α-cristobalite SiO2(101) surface with 4.9 single silanol groups per nm², Ga atom (bonded to O and 2 C, and to O of the surface) of intact adsorbed GaMe2(OiPr), coverage 0.61 per nm²
functional: PBEsol ΔSCF on r2SCAN+rVV10 geometries
remark: not checked against measurements
core-level Ga 2p3/2 binding-energy shift (relative to Ga bonded to O and 2 C in gaseous GaMe2(OiPr)): -0.28 eV

elemental ruthenium (space group Fm-3m), under a constant hydrostatic pressure of 8 GPa, in tension along [111], other stresses relaxed, stress and strain counted from the hydrostatic state
functional: RPBE
true tensile stress at 1% strain: 5.81 GPa
true tensile stress at 2.5% strain: 14.0 GPa

adsorbate-free amorphous Al2O3, one impact of a neutral 25 eV Ar atom, incident along the normal, on a line that passes 0.79 Å from O 0.6 Å below the top and 0.88 Å from Al 1.2 Å below the top, slab at 0 K, depths below the host's highest atom, negative above it
functional: r2SCAN molecular dynamics
remark: one trajectory, not a mean; a learned potential made the glass
potential energy gained by the system at time 1.2 fs: -0.02 eV
potential energy gained by the system at time 7.1 fs: 0.14 eV
potential energy gained by the system at time 13.1 fs: 1.56 eV
potential energy gained by the system at time 19.5 fs: 6.66 eV
potential energy gained by the system at time 27.5 fs: 13.51 eV
potential energy gained by the system at time 31 fs: 13.19 eV

TiRu (space group Pm-3m), Sb incorporated on the Ru sublattice (Sb_Ru), rich limits set by the pure elements or spontaneous vacancies, ignoring other compounds
functional: RPBE on r2SCAN geometries
remark: not checked against measurements
dissolution energy of Sb from bulk Sb (Ru-rich): 2.22 eV
dissolution energy of Sb from bulk Sb (Ti-rich): 0.74 eV

a-In2O3, O atom (neighbours In at 2.10 Å (which has 6 O), In at 2.18 Å (5 O), In at 2.21 Å (5 O), In at 2.24 Å (6 O)), defect-free, quenched sample 7, 1 eV broadening, energy scale calibrated to ZnO's measured peak
functional: r2SCAN with half a core hole
remark: such values missed their lab check; a learned potential made the glass
O K-edge absorption onset at a cross section of 0.25 Mb: 531.39 eV
absorption-weighted mean photon energy ⟨E⟩ at the O K edge from 528 to 548 eV: 538.42 eV
O K-edge XANES peak energy (peak 1 of 2): 534.2 eV
energy of the 2nd of 2 peaks in the O K-edge XANES: 537.9 eV

ZnEt2 adsorbed on InP(100)-(2×2), ending in P dimers with one H each, coverage 0.72 per nm², intact
functional: HSE06-D3//r2SCAN+rVV10
remark: not checked against measurements
binding energy to the surface (negative if bound): -0.94 eV

Mo/Re(0001) (single adatom, B step, triangular microfacet)
functional: r2SCAN+rVV10
step-foot site energy referenced to the terrace: -0.815 eV

aqueous scission of the germanium–oxygen bond in Ge(SiH3)3-OH (a molecular model for SiGe) by HF in the presence of H3O⁺, 3 further explicit waters, etchant at 1 mol/L, its parts already together, associative path
functional: ωB97M-V/SMD//B3LYP-D4
remark: this method missed its lab check; rough, as its top isn't a saddle
gas-phase electronic component of the free-energy barrier at 25 °C: -66.8 kJ/mol
continuum solvation contribution to the Gibbs energy of activation at 25 °C: 29.8 kJ/mol
ΔZPE‡ at 25 °C: 12.0 kJ/mol
thermal enthalpy component of the free energy barrier at 25 °C: 2.6 kJ/mol
activation entropy term −TΔS‡ at 25 °C: 50.2 kJ/mol

Si0.5Ge0.5(100)-(2×1) with its dimer atoms each bearing one Cl, etch step (*Ge)2(*GeCl)SiCl + Cl(g) → (*Ge)2SiCl2 + *GeCl• (Cl• breaking the Si-Ge dimer bond, from the Si side), at a site where one Si atom starts bonded to Cl at 2.04, Ge at 2.38, Ge at 2.39, Ge at 2.46 Å, 1.22 nm² cell
functional: r2SCAN+rVV10
remark: its electronic state is in doubt; one random arrangement of the alloy; without the halogen atom's spin-orbit coupling
ΔZPE of the transition state relative to the separated reactants: 0.01 eV

(0001)-oriented wurtzite-phase ZnO, surface-hydroxylated to 5.6 bridging OH groups/nm², O atom (bonded to H and C, and to Zn of the surface; donating an H bond to O) of intact adsorbed HCOOH, coverage 0.92 per nm²
functional: r2SCAN ΔSCF on r2SCAN+rVV10 geometries
remark: not checked against measurements; the slab has an unscreened polarization field; at best metastable, as a reacted form is lower; a bond of the surface opens
O 1s core-electron binding energy shift (ΔCEBE) relative to the O with bonded neighbours H and C in HCOOH vapour: -4.94 eV
initial-state term of the O 1s core-level binding-energy shift relative to O with H and C neighbours in gaseous HCOOH: -2.53 eV
final-state term of the O 1s core-level binding energy shift relative to the free HCOOH molecule, O bonded to H and C: -2.41 eV

otherwise pristine InAs(001)-(2×4)β2, reaction C2H5* → H* + C2H4(g) (β-hydride elimination; the group's β H atom goes to a surface As atom that is bonded to its site) at a threefold atom at the trench's edge and the dimer atom that it bears (In-C2H5 and bare As), 2.96 nm² cell
functional: RPBE//r2SCAN+rVV10
remark: not checked against measurements
reaction energy ΔEr to the isolated products: 0.60 eV
E_rxn, adsorbed final state, no desorption: 0.88 eV
desorption energy of the gas-phase product: -0.27 eV

amorphous In-Zn oxide (In:Zn = 2:1), In atom (bonded to 5 O at 2.06 to 2.24 Å), defect-free, quenched sample 4
functional: DFT (r2SCAN)
remark: such values missed their lab check, which had only other elements; a learned potential made the glass
C_Q(¹¹⁵In): 346 MHz
quadrupolar asymmetry parameter ηQ: 0.30

O interstitial in amorphous In-Ga-Zn-O (In:Ga:Zn = 1:3:2), at a site where it rests at charge 0 as a peroxide ion, with O bonded to Ga at 1.88 Å, Zn at 2.05 Å, and O bonded to Zn at 2.13 Å, In at 2.21 Å
functional: HSE06 (relaxed in HSE06)
remark: a learned potential made the glass; not checked against measurements, and a related check on crystals missed; one site in one model; includes a lasting rearrangement of the glass
charge-state transition level (0/-) under the CBM: 0.64 eV
charge-state transition level (-/2-) under the CBM: 1.56 eV
charge-state transition level (0/2-) referenced to the VBM: 1.75 eV
charge-state transition level (0/-) referenced to the VBM: 2.21 eV
charge-state transition level (-/2-) referenced to the VBM: 1.29 eV

amorphous InZnO_x (In/Zn = 1/1), Zn atom (neighbours O at 1.92, 1.96, 2.00 and 2.07 Å; nearest metal Zn at 2.81 Å), defect-free, quenched sample 5
functional: r2SCAN ΔSCF
remark: not checked against measurements; a learned potential made the glass
Zn 2p core-level shift (CLS) from the mean Zn binding energy in the pristine film: -0.17 eV

HfSiO4 (space group I41/amd), vacancy of Si, charge +2, spin 2, about Cs symmetry, nucleus: O with 1 O at 1.32 Å and 2 Hf at 2.27 to 2.81 Å, 5.44 Å from the atom with the most spin
functional: hybrid DFT (HSE06)
remark: a lower, rearranged state exists; the state is in doubt
isotropic ¹⁷O HFCC: -14.8 MHz
¹⁷O anisotropic HFCC A_aniso (A∥ = A_iso + 2A_aniso): -19.7 MHz
¹⁷O quadrupole coupling constant: -13.5 MHz
electric field gradient asymmetry parameter: 0.64
site spin magnetisation (Voronoi-cell integration): 0.479 electrons
PAW-sphere s spin population of the atom: 0.010 electrons

amorphous HfO2 with 6.7 OH per nm², reaction O-TiCl3* + H2O → O-TiCl2(OH)* + HCl (co-reactant's ligand exchange; following O-H* + TiCl4 → O-TiCl3* + HCl; the grafted Ti is bonded to one O and one OH of the surface), 1.19 nm² cell
functional: HSE06-D3(BJ)//r2SCAN+rVV10
remark: not checked against measurements; one patch of a glass that a learned potential made
adsorption energy prior to reaction (negative values indicate binding): -0.59 eV
net energy change from isolated reactants to isolated products: 0.07 eV
E(adsorbed products before desorption) − E(separated reactants): -0.50 eV
E_des of the gas-phase product: 0.58 eV

polar orthorhombic (Pca21) HfO2 with In on 6.25% of the cation sites and compensating vacancies on 1.56% of the O sites, (111) film at 0% biaxial strain, one quasi-random Hf30In2O63 cell, uniform polarization reversal with the polar and spacer layers swapping roles
functional: r2SCAN+rVV10
remark: this method missed its lab check; another path to the same state is lower; real films switch at far lower fields
intrinsic Ec from the steepest slope of the path (forward): 16.0 MV/cm
intrinsic coercive field from the maximum slope of the switching path, backward: 14.9 MV/cm

zinc-blende cadmium(II) telluride (space group F-43m), complex formed by P incorporated on the Te sublattice and P incorporated on the Te sublattice (P_Te–P_Te), charge +1, C2v symmetry, local vibrational mode: the highest of 5, shared by the defect's P and P
functional: DFT (r2SCAN)
fraction of the mode's kinetic energy on one of the two P atoms of the defect: 0.50
fractional contribution to the mode's kinetic energy from the defect's other phosphorus atom: 0.50
angle of the mode eigenvector to a ⟨110⟩ axis at the second of the defect's two phosphorus atoms: 6 °

polar orthorhombic HfO2 (space group Pca2_1) with 12.5% of the cations replaced by Y and 6.25% by W, stress-free, one quasi-random Hf26Y4W2O64 cell, uniform polarization reversal with the polar and spacer layers swapping roles
functional: DFT (r2SCAN)
remark: the same calculation in r2SCAN+rVV10 missed its lab check; another path to the same state is lower; real films switch at far lower fields
intrinsic Ec from the steepest slope of the path (forward): 13.4 MV/cm
intrinsic coercive field from the maximum slope of the switching path, backward: 9.9 MV/cm

molybdenum monophosphide (space group P-6m2), substrate-free layer, 1.13 nm thick, parallel to the (11-20) plane, 7 atomic layers, with 5.6 H atoms/nm² adsorbed in an ordered layer on the top face
functional: DFT (r2SCAN)
remark: magnetic here, unlike the bulk, perhaps spuriously; functionals differ widely on its moments
highest atom-resolved magnetic moment: 1.42 μ_B
min. on-site moment μ_min (negative if antiparallel to μ_max): -0.03 μ_B
sum of local magnetic moments per 15-atom cell: 2.14 μ_B

amorphous InGaO_x (In/Ga = 1/5), O atom (of a hydroxyl; neighbours Ga at 1.97 Å (which has 5 O), Ga at 2.10 Å (5 O), Ga at 2.23 Å (5 O); H at 0.964 Å; 0.96 Å from the defect) at interstitial H (charge -1; as a hydroxyl; nearest metals Ga at 2.6 Å, Ga at 2.6 Å, Ga at 2.7 Å, Ga at 2.8 Å and Ga at 3.0 Å)
functional: LAK on r2SCAN geometries
remark: such values missed their lab check; a learned potential made the glass; metals trap two of the electrons, and in HSE06 such forms are almost never as stable as charge +1; includes a lasting rearrangement of the glass
¹⁷O quadrupole coupling constant (C_Q): -7.28 MHz
quadrupolar asymmetry parameter ηQ: 0.48

Ge(100)-(2×1), with one H on each dimer atom, after adsorbing 2.3 HF per nm², 1.28 nm² cell
functional: r2SCAN+rVV10
remark: a rebuilt layer, which a real surface needn't reach
avg. Bader partial charge, added F on 1 Ge: -0.74 e
average F–Ge bond length of added F bonded to 1 Ge: 1.771 Å

aqueous [Pb(C6H6O7)(H2O)5], distorted pentagonal pyramidal, singlet, ligand bound by 1 carboxyl O, protonated at alcohol O and carboxyl O; ligand, in any protonation state: citrate
functional: ωB97M-V/SMD//B3LYP-D4 with no outer waters
ligand carboxyl O–Pb Wiberg bond order: 0.36
smallest Pb–O(water) Wiberg bond index (WBI): 0.15
maximum Pb–OH₂ Wiberg bond index: 0.20

2H-tungsten(IV) selenide, complex formed by O incorporated on the Se sublattice and a Se vacancy defect (O_Se–Vac_Se), 2H polytype, at the measured lattice, charge -1, Cs but nearly C3v symmetry, local vibrational mode: the 3rd highest of 3
functional: DFT (r2SCAN)
proportion of the vibrational mode's kinetic energy localised on the oxygen of the defect: 0.95
kinetic energy fraction of the mode localized on a W neighbor at 2.06 Å from the defect O: 0.03
inclination to the c axis of the motion of the oxygen atom in the defect: 83 °

amorphous phase of In-Ga-Zn-O with 3:1:1 cation stoichiometry, In atom (bonded to 5 O at 2.06 to 2.26 Å), defect-free, quenched sample 5
functional: DFT (r2SCAN)
remark: such values missed their lab check, which had only other elements; a learned potential made the glass; the sign means little, as η is near 1
C_Q(¹¹⁵In): -163 MHz
quadrupolar asymmetry parameter ηQ: 0.97

an N vacancy with added O near the interface of SiO2 on Si3N4 (model 2), 0.0 Å into the amorphous Si3N4 from interface 1
functional: HISS
remark: one site in one model; the defect moves or rebonds away from this site; includes a wider rearrangement of the stack; its rebonding leaves an atom further out short of a bond; an unsure charge correction; not checked against measurements
binding energy Eb referenced to an isolated O atom, positive for a bound state, for the Fermi level at the valence band maximum of amorphous Si3N4: 5.64 eV

Si(100)-(2×1), with one NH2 and one H on each dimer, and every NH2 on the same side of the row, band of the scissor of NH2 bonded to Hf and Si (one mode per cell) at the reacting site after the step N-H* + Hf(NEtMe)4 → N-Hf(NEtMe)3* + HNEtMe, 1.2 nm² cell
functional: r2SCAN+rVV10
remark: the product may have lower forms
harmonic frequency ω: 1566 cm-1
harmonic frequency ω of the deuterated analog (D for H): 1148 cm-1

CH3CH2CH* on Al-terminated D0₂₃ (tI16) ZrAl3(110)
functional: rev-vdW-DF2
closest C(ads)–Al(surf) contact: 2.00 Å
maximum C–H bond distance in the adsorbate: 1.11 Å
r(C–C) within the adsorbate: 1.53 Å

thermal ALD of Ni on Ni(111) using NiCl2 and Si2H6, doses: 10 Pa for 2 s then 100 Pa for 10 s, with 5 s purges
functional: a mean-field microkinetic model on rev-vdW-DF2 (worse than guessing on published processes)
remark: this model missed its lab check; growth may be false or begin too cold, as the functionals may put it too far downhill; some by-products' volatility is assumed; self-limited growth; growth may be false, as a reactant would probably just condense
net areal density of Ni atoms added per cycle at 200 °C: 23 atoms/nm²

amorphous InGaO_x (In/Ga = 2/1), In atom (bonded to 6 O at 2.04 to 2.53 Å), defect-free, quenched sample 6
functional: DFT (r2SCAN)
remark: such values missed their lab check, which had only other elements; a learned potential made the glass
C_Q(¹¹⁵In): 435 MHz
quadrupolar asymmetry parameter ηQ: 0.13

crystalline germanium (Fd-3m) with 3.4×10²⁰ cm⁻³ of beryllium impurities occupying 0.781% of the lattice sites, periodic array of neutral dopants, at the undoped r2SCAN lattice, no spin-orbit coupling, conduction band edge taken at L
functional: DFT (r2SCAN)
remark: not checked against measurements
Fermi energy measured down from the top of the valence band in the dopant-free host with as many holes and a uniform neutralizing background: 0.327 eV

SiMe2(NMe2)2 adsorbed on bare TiN(111), ending in Ti, coverage 1.08 per nm², reacted: split into SiC4H10N (on Ti), 2 × H (on Ti) and C2H6N (on Ti), 1 Si-N and 2 C-H bonds opened
functional: r2SCAN+rVV10
remark: this method missed its lab check; the slab's magnetism is unchecked; the slab's magnetism is probably much exaggerated; other products may be lower
ΔE_ads, reactive, from the gas phase (exothermic < 0): -6.08 eV